Calculated properties

[ωB97M-V/SMD//B3LYP-D4 with no outer waters] aqueous conversion of [Cu(C2O4)(H2O)]⁻ (distorted T-shaped, singlet, ligand bound by 2 carboxyl O) to [Cu(C2O4)(H2O)2]⁻ (T-shaped, singlet, ligand bound by 1 carboxyl O), balanced by liquid water; ligand, in any protonation state: oxalate (remark: not checked against measurements): standard Gibbs energy change (ΔG°, 25 °C) = 24.4 kJ mol⁻¹
[ωB97M-V/SMD//B3LYP-D4 with 12 explicit outer waters and a learned potential's vibrations] the aqueous conversion of [Co(C6H4O2)(H2O)4] (octahedral, quartet, ligand bound by 2 phenolic O) to [Co(C6H4O2)(H2O)3] (trigonal bipyramidal, quartet, ligand bound by 2 phenolic O), balanced by liquid water; ligand, in any protonation state: catecholate (remark: not checked against measurements; unsure by about 10 kJ/mol): standard Gibbs energy change (ΔG°, 25 °C) = 32.0 kJ mol⁻¹
[ωB97M-V/SMD//B3LYP-D4 with 12 explicit outer waters and a learned potential's vibrations] aqueous conversion of [NbOF2(OH)(H2O)2] (octahedral, singlet) to [NbOF2(OH)(H2O)3] (pentagonal bipyramidal, singlet), balanced by liquid water (remark: not checked against measurements; unsure by about 10 kJ/mol): standard Gibbs energy change (ΔG°, 25 °C) = 30.0 kJ mol⁻¹
[LC-ωPBE-D3(BJ)/SMD//B3LYP-D4 with no outer waters] aqueous conversion of [Mn(NH3)(H2O)6]²⁺ (pentagonal bipyramidal, sextet) to [Mn(NH3)(H2O)5]²⁺ (octahedral, sextet), balanced by liquid water (remark: not checked against measurements): standard Gibbs energy change (ΔG°, 25 °C) = -27.5 kJ mol⁻¹
[ωB97M-V/SMD//B3LYP-D4 with no outer waters] aqueous conversion of [Cu(C3H4N2)(OH)(H2O)3]⁺ (square pyramidal, doublet, ligand bound by 1 ring N, protonated at ring N) to [Cu(C3H4N2)(OH)(H2O)4]⁺ (octahedral, doublet, ligand bound by 1 ring N, protonated at ring N), balanced by liquid water; ligand, in any protonation state: pyrazole (remark: not checked against measurements): standard Gibbs energy change (ΔG°, 25 °C) = 6.6 kJ mol⁻¹
[PBE0-D3(BJ)/SMD//B3LYP-D4 with no outer waters] aqueous conversion of [Ag(C6H5N3)(H2O)3]⁺ (roughly tetrahedral, singlet, ligand bound by 1 ring N, protonated at ring N) to [Ag(C6H5N3)(H2O)]⁺ (linear, singlet, ligand bound by 1 ring N, protonated at ring N), balanced by liquid water; ligand, in any protonation state: benzotriazole (remark: not checked against measurements; a structure keeps a stray imaginary mode): standard Gibbs energy change (ΔG°, 25 °C) = -30.8 kJ mol⁻¹
[ωB97M-V/SMD//B3LYP-D4 with no outer waters] the aqueous conversion of [MoOF4(H2O)]⁻ (distorted octahedral, doublet) to [MoOF4]⁻ (square pyramidal, doublet), balanced by liquid water (remark: not checked against measurements): standard Gibbs energy change (ΔG°, 25 °C) = 5.0 kJ mol⁻¹
[r²SCAN-D4/SMD//B3LYP-D4 with no outer waters] aqueous conversion of [La(C6H5O7)(H2O)6] (tricapped trigonal prismatic, singlet, ligand bound by 3 carboxyl O, protonated at alcohol O) to [La(C6H5O7)(H2O)5] (dodecahedral, singlet, ligand bound by 1 alcohol OH and 2 carboxyl O, protonated at coordinated alcohol O), balanced by liquid water; ligand, in any protonation state: citrate (remark: not checked against measurements): standard Gibbs energy change (ΔG°, 25 °C) = -9.4 kJ mol⁻¹
[r²SCAN-D4/SMD//B3LYP-D4 with no outer waters] the aqueous conversion of [In(OH)(H2O)5]²⁺ (octahedral, singlet) to [In(OH)(H2O)4]²⁺ (trigonal bipyramidal, singlet), balanced by liquid water (remark: not checked against measurements): standard Gibbs energy change (ΔG°, 25 °C) = 30.9 kJ mol⁻¹
[r²SCAN-D4/SMD//B3LYP-D4 with no outer waters] aqueous conversion of [Pb(C5H7O2)(H2O)3]⁺ (roughly square pyramidal, singlet, ligand bound by 2 carbonyl O) to [Pb(C5H7O2)]⁺ (bent, singlet, ligand bound by 2 carbonyl O), balanced by liquid water; ligand, in any protonation state: acetylacetonate (remark: not checked against measurements): standard Gibbs energy change (ΔG°, 25 °C) = 17.5 kJ mol⁻¹
[ωB97M-V/SMD//B3LYP-D4 with no outer waters] aqueous conversion of [NbO(NH2OH)(OH)3(H2O)] (distorted octahedral, singlet, ligand bound by 1 O on N, protonated at amine N) to [NbO(NH2O)(OH)2] (trigonal bipyramidal, singlet, ligand bound by 1 O on N and 1 amine N), balanced by liquid water; ligand, in any protonation state: hydroxylamine (remark: not checked against measurements): standard Gibbs energy change (ΔG°, 25 °C) = -8.4 kJ mol⁻¹
[ωB97M-V/SMD//B3LYP-D4 with no outer waters] aqueous conversion of [Sn(C2H4O7P2)(H2O)2]²⁻ (distorted seesaw, singlet, ligand bound by 2 phosphoryl O, protonated at alcohol O) to [Sn(C2H5O7P2)(OH)]²⁻ (trigonal pyramidal, singlet, ligand bound by 2 phosphoryl O, protonated at alcohol O and phosphoryl O), balanced by liquid water; ligand, in any protonation state: 1-hydroxyethane-1,1-diphosphonate (remark: not checked against measurements): standard Gibbs energy change (ΔG°, 25 °C) = -5.8 kJ mol⁻¹
[r²SCAN-D4/SMD//B3LYP-D4 with no outer waters] aqueous conversion of [Fe(C3H2O4)(H2O)4]⁺ (octahedral, sextet, ligand bound by 2 carboxyl O) to [Fe(C3H3O4)(OH)(H2O)4]⁺ (octahedral, sextet, ligand bound by 1 carboxyl O, protonated at carboxyl O), balanced by liquid water; ligand, in any protonation state: malonate (remark: not checked against measurements): standard Gibbs energy change (ΔG°, 25 °C) = 15.6 kJ mol⁻¹
[PBE0-D3(BJ)/SMD//B3LYP-D4 with no outer waters] the aqueous conversion of [Ru(C2H3O2)2(H2O)4]⁺ (octahedral, doublet, ligand bound by 2 carboxyl O) to [Ru(C2H3O2)2(H2O)3]⁺ (octahedral, doublet, ligand bound by 3 carboxyl O), balanced by liquid water; ligand, in any protonation state: acetate (remark: not checked against measurements): standard Gibbs energy change (ΔG°, 25 °C) = 11.7 kJ mol⁻¹
[LC-ωPBE-D3(BJ)/SMD//B3LYP-D4 with no outer waters] the aqueous conversion of [Ta(NH2O)(OH)4(H2O)] (distorted pentagonal bipyramidal, singlet, ligand bound by 1 O on N and 1 amine N) to [Ta(NH2OH)(OH)5] (octahedral, singlet, ligand bound by 1 O on N, protonated at amine N), balanced by liquid water; ligand, in any protonation state: hydroxylamine (remark: not checked against measurements): standard Gibbs energy change (ΔG°, 25 °C) = 10.5 kJ mol⁻¹
[r²SCAN-D4/SMD//B3LYP-D4 with no outer waters] the aqueous conversion of [Ru(C6H15NO3)(H2O)3]³⁺ (octahedral, doublet, ligand bound by 2 alcohol OH and 1 amine N, protonated at alcohol O and coordinated alcohol O ×2) to [Ru(C6H15NO3)(H2O)4]³⁺ (octahedral, doublet, ligand bound by 1 alcohol OH and 1 amine N, protonated at alcohol O ×2 and coordinated alcohol O), balanced by liquid water; ligand, in any protonation state: triethanolamine (remark: not checked against measurements): standard Gibbs energy change (ΔG°, 25 °C) = 21.8 kJ mol⁻¹
[r²SCAN-D4/SMD//B3LYP-D4 with no outer waters] the aqueous conversion of [Sc(C2H5O7P2)(OH)(H2O)3]⁻ (distorted octahedral, singlet, ligand bound by 2 phosphoryl O, protonated at alcohol O and phosphoryl O) to [Sc(C2H5O7P2)(OH)(H2O)2]⁻ (octahedral, singlet, ligand bound by 3 phosphoryl O, protonated at alcohol O and phosphoryl O), balanced by liquid water; ligand, in any protonation state: 1-hydroxyethane-1,1-diphosphonate (remark: not checked against measurements): standard Gibbs energy change (ΔG°, 25 °C) = 14.3 kJ mol⁻¹
[ωB97M-V/SMD//B3LYP-D4 with no outer waters] aqueous conversion of [Hf(C2H5NO2)(OH)2(H2O)3]²⁺ (distorted pentagonal bipyramidal, singlet, ligand bound by 2 carboxyl O, protonated at amine N) to [Hf(C2H5NO2)(OH)2(H2O)3]²⁺ (octahedral, singlet, ligand bound by 1 carboxyl O, protonated at amine N), ligand, in any protonation state: glycinate (remark: not checked against measurements): standard Gibbs energy change (ΔG°, 25 °C) = -2.2 kJ mol⁻¹
[LC-ωPBE-D3(BJ)/SMD//B3LYP-D4 with no outer waters] the aqueous conversion of [MoO2F(OH)3]³⁻ (distorted octahedral, doublet) to [MoO3F(OH)]³⁻ (trigonal bipyramidal, doublet), balanced by liquid water (remark: not checked against measurements): standard Gibbs energy change (ΔG°, 25 °C) = 18.7 kJ mol⁻¹
[ωB97M-V/SMD//B3LYP-D4 with no outer waters] aqueous conversion of [Hf(H2O)8]⁴⁺ (square antiprismatic, singlet) to [Hf(H2O)9]⁴⁺ (tricapped trigonal prismatic, singlet), balanced by liquid water (remark: not checked against measurements): standard Gibbs energy change (ΔG°, 25 °C) = 25.0 kJ mol⁻¹
[PBE0-D3(BJ)/SMD//B3LYP-D4 with no outer waters] aqueous conversion of [Ta(C2H3O2)(OH)5]⁻ (octahedral, singlet, ligand bound by 1 carboxyl O) to [Ta(C2H3O2)(OH)5]⁻ (pentagonal bipyramidal, singlet, ligand bound by 2 carboxyl O), ligand, in any protonation state: acetate (remark: not checked against measurements): standard Gibbs energy change (ΔG°, 25 °C) = 11.1 kJ mol⁻¹
[LC-ωPBE-D3(BJ)/SMD//B3LYP-D4 with no outer waters] the aqueous conversion of [Cr(HPO4)(H2O)5]⁺ (octahedral, quartet, ligand bound by 1 phosphoryl O, protonated at phosphoryl O) to [Cr(H2PO4)(OH)(H2O)4]⁺ (octahedral, quartet, ligand bound by 1 phosphoryl O, protonated at phosphoryl O ×2), balanced by liquid water; ligand, in any protonation state: phosphate (remark: not checked against measurements): standard Gibbs energy change (ΔG°, 25 °C) = -1.9 kJ mol⁻¹
[ωB97M-V/SMD//B3LYP-D4 with no outer waters] aqueous conversion of [Ce(H3SiO4)(OH)(H2O)6]⁺ (square antiprismatic, doublet, ligand bound by 1 O, protonated at O ×3) to [Ce(H3SiO4)(OH)(H2O)4]⁺ (octahedral, doublet, ligand bound by 1 O, protonated at O ×3), balanced by liquid water; ligand, in any protonation state: silicate (remark: not checked against measurements): standard Gibbs energy change (ΔG°, 25 °C) = 8.9 kJ mol⁻¹
[PBE0-D3(BJ)/SMD//B3LYP-D4 with no outer waters] aqueous conversion of [GeF2(OH)2(H2O)2] (octahedral, singlet) to [GeF2(OH)2] (tetrahedral, singlet), balanced by liquid water (remark: not checked against measurements): standard Gibbs energy change (ΔG°, 25 °C) = -23.0 kJ mol⁻¹